Computed values

Na2SeO4 (space group Fddd), (011) surface / r²SCAN+rVV10 / ionization potential (semilocal DFT): 5.79 eV / EA (semi-local DFT): 1.46 eV
tetragonal Zn₂SiO₄(110) surface (space group I4̄2d, tetragonal), atoms: as cut, against: CdTe / r²SCAN+rVV10 / ionization potential (semilocal DFT): 8.55 eV / EA (semi-local DFT): 5.17 eV / electron injection barrier from CdTe (non-hybrid DFT): -0.84 eV / hole injection barrier from CdTe without a hybrid functional: 3.04 eV / lower of the electron and hole injection barriers from CdTe in non-hybrid DFT: -0.84 eV
rhombohedral CsBe₂ScAl₆V₂O₁₈(0001) surface (space group R3̄m, rhombohedral) / r2SCAN / ionization potential (semilocal DFT): 5.97 eV / EA (semi-local DFT): 2.89 eV
rhombohedral TlAl₃V₄O₁₆(0001) surface (space group R3̄, rhombohedral) / r²SCAN+rVV10 / ionization potential (semilocal DFT): 8.72 eV / EA (semi-local DFT): 6.21 eV
AlAsS4 (space group P21/c), (100) surface / r²SCAN+rVV10 / ionization potential (semilocal DFT): 6.42 eV / EA (semi-local DFT): 4.43 eV
tetragonal Mg₈Hg₃Al₂Se₁₂S₂(001) surface (space group P4̄m2, tetragonal) / r²SCAN+rVV10 / ionization potential (semilocal DFT): 7.01 eV / EA (semi-local DFT): 5.97 eV
monoclinic BaZn₃O₄(100) surface (space group P2₁/m, monoclinic) / r²SCAN+rVV10 / ionization potential (semilocal DFT): 3.06 eV / EA (semi-local DFT): 1.04 eV
tetragonal Cs₂Li₂Cu₂Te₃(001) surface (space group I4̄m2, tetragonal), atoms: as cut / r²SCAN+rVV10 / ionization potential (semilocal DFT): 1.27 eV / EA (semi-local DFT): 0.22 eV
monoclinic NdTaO₄(010) surface (space group C2/c, monoclinic), against: SiC / r2SCAN (remark: 4f levels left out) / ionization potential (semilocal DFT): 7.41 eV / EA (semi-local DFT): 2.82 eV
rhombohedral GaSiTe(0001) surface (space group R3̄m, rhombohedral) / r²SCAN+rVV10 / ionization potential (semilocal DFT): 4.70 eV / EA (semi-local DFT): 3.81 eV
orthorhombic RbTaNb₂O₈(010) surface (space group Cmcm, orthorhombic) / r²SCAN+rVV10 / ionization potential (semilocal DFT): 5.35 eV / EA (semi-local DFT): 2.17 eV
rhombohedral CaSnF₆(011̄2) surface (space group R3̄, rhombohedral), against: Si / r²SCAN+rVV10 / ionization potential (semilocal DFT): 10.59 eV / EA (semi-local DFT): 4.01 eV
rhombohedral Ge₅O(AsO₄)₆(112̄0) surface (space group R3̄, rhombohedral) / r²SCAN+rVV10 (remark: about 0.5 eV less on a face of like energy) / ionization potential (semilocal DFT): 10.39 eV / EA (semi-local DFT): 6.77 eV
triclinic La₆Si₂O₃N₆(010) surface (space group P1̄, triclinic) / r²SCAN+rVV10 (remark: about 0.6 eV less on a face of like energy) / ionization potential (semilocal DFT): 2.81 eV / EA (semi-local DFT): 2.27 eV
monoclinic K₃Mg₂SbO₆(131) surface (space group C2/m, monoclinic) / r²SCAN+rVV10 / ionization potential (semilocal DFT): 4.54 eV / EA (semi-local DFT): 0.51 eV
trigonal ordered W₀.₅Mo₀.₅Se₁.₅S₀.₅(0001) surface (space group P3̄m1, trigonal) / r²SCAN+rVV10 (remark: about 0.8 eV less on a face of like energy) / ionization potential (semilocal DFT): 5.35 eV / EA (semi-local DFT): 4.76 eV
SmRhO3 (space group P21/m), (100) surface / r²SCAN+rVV10 (remark: about 1.7 eV less on a face of like energy; 4f levels left out) / ionization potential (semilocal DFT): 4.73 eV / EA (semi-local DFT): 3.69 eV
tetragonal BiScO₄(100) surface (space group I4₁md, tetragonal) / r²SCAN+rVV10 / ionization potential (semilocal DFT): 7.76 eV / EA (semi-local DFT): 7.32 eV
monoclinic VSbO₅(100) surface (space group P2₁/c, monoclinic) / r²SCAN+rVV10 / ionization potential (semilocal DFT): 9.32 eV / EA (semi-local DFT): 7.66 eV
monoclinic Hg₂(SO₄)F₂(201̄) surface (space group C2/c, monoclinic) / r²SCAN+D3 / ionization potential (semilocal DFT): 7.79 eV / EA (semi-local DFT): 6.35 eV
monoclinic Ba₂O(N₃)F(100) surface (space group C2/c, monoclinic) / r²SCAN+rVV10 (remark: about 1.1 eV less on a face of like energy) / ionization potential (semilocal DFT): 5.58 eV / EA (semi-local DFT): 1.59 eV
monoclinic Ba₂CaBeO₄(001) surface (space group P2₁/c, monoclinic) / r²SCAN+rVV10 (remark: about 1.5 eV more on a face of like energy) / ionization potential (semilocal DFT): 2.05 eV / EA (semi-local DFT): -1.50 eV
TlHoTe2 (space group R-3m), (0001) surface, against: TiO2 / r²SCAN+rVV10 (remark: 4f levels left out) / ionization potential (semilocal DFT): 3.30 eV / EA (semi-local DFT): 2.55 eV
half-Heusler ScPtSb(100) surface, atoms: as cut / r²SCAN+rVV10 / ionization potential (semilocal DFT): 4.17 eV / EA (semi-local DFT): 3.42 eV
rhombohedral LiGe₂(AsO₄)₃(112̄0) surface (space group R3̄c, rhombohedral) / r²SCAN+rVV10 / ionization potential (semilocal DFT): 10.64 eV / EA (semi-local DFT): 7.58 eV
Ta2O3(OH)4·5H2O (space group C2), (001) surface / r²SCAN+rVV10 (remark: from the mean of two faces 0.4 eV apart) / ionization potential (semilocal DFT): 7.38 eV / EA (semi-local DFT): 3.05 eV
Cs5AsSe4 (space group P21), (001) surface / r²SCAN+rVV10 / ionization potential (semilocal DFT): 2.73 eV / EA (semi-local DFT): 0.88 eV